First-principles data

When the reaction O-[C3H9Si]* + MoCl5 → O-MoCl4* + [C3H9Si]Cl at a full inhibitor layer of (dimethylamino)trimethylsilane (bound by SiMe3(NMe2) + H* → SiC3H9* + C2H7N; 2.5 per nm²) on hydroxylated SiO$_2$(101) in the α-cristobalite phase with 4.9 single (Q³) silanol sites per nm² (cell footprint 1.63 nm², gas pressure set to 10 Pa) is calculated with transition-state theory on HSE06-D3(BJ)//r2SCAN+rVV10 (remark: not checked against measurements; a higher saddle may lie on the way; with estimated vibrations), the log10 of the first-order rate constant for reaction of the adsorbed species, in s⁻¹, at 400 °C is -12.6.
We ran transition-state theory on HSE06-D3(BJ)//r2SCAN+rVV10 on the reaction [C4H9S]* + Y(MeCp)3 → MeCp* + [C4H9S]Y(MeCp)2 (Y(MeCp)3 = tris(methylcyclopentadienyl)yttrium) at a full inhibitor layer of butanethiol (bound by BuSH + OH* → C4H9S* + H2O; 3.3 per nm²), less one molecule per cell, on amorphous HfO$_2$ with 6.7 OH/nm² (cell footprint 1.19 nm², gas pressure set to 10 Pa) (remark: not checked against measurements; from a constrained structure, not a true saddle; one patch of a glass that a learned potential made; the constraint may raise the top; the products lie above the transition state; with estimated vibrations) and found that its log10 of the first-order rate constant for reaction of the adsorbed species, in s⁻¹, at 250 °C is -9.3.
We ran transition-state theory on rev-vdW-DF2//r2SCAN+rVV10 on the reaction TiBr4 → TiBr3* + Br* at a full inhibitor layer of (dimethylamino)trimethylsilane (bound by SiMe3(NMe2) → SiC5H14N* + ½ H2; 1.9 per nm²), less one molecule per cell, on bare Ru(0001) (1.57 nm² cell, gas at 10 Pa) (remark: not checked against measurements; an unconfirmed saddle; the inhibitors move aside, over an unknown barrier; with estimated vibrations) and found that its log10 of the first-order rate constant for reaction of the adsorbed species, in s⁻¹, at 400 °C is 9.1.
We ran transition-state theory on rev-vdW-DF2//r2SCAN+rVV10 on the reaction Ru(tmm)(CO)3 → Ru(tmm)(CO)2* + CO* (Ru(tmm)(CO)3 = tricarbonyl(trimethylenemethane)ruthenium) at a full inhibitor layer of butanal (bound by butanal → C4H7O* + ½ H2; 4.0 per nm²), less one molecule per cell, on bare (110) face of tungsten (cell footprint 1.48 nm², gas pressure set to 10 Pa) (remark: not checked against measurements; from a constrained structure, not a true saddle; the inhibitors move aside, over an unknown barrier; the rate leaves out the wait in a deeper state, so may be far too fast; the top may be a constrained point on the way into the layer; the top may be too high; with estimated vibrations) and found that its log10 of the first-order rate constant for reaction of the adsorbed species, in s⁻¹, at 250 °C is 0.7, its log10 of the reverse rate constant in s⁻¹ at 250 °C is -12.8 and its log10 of the reaction probability per surface collision at 250 °C is -10.4.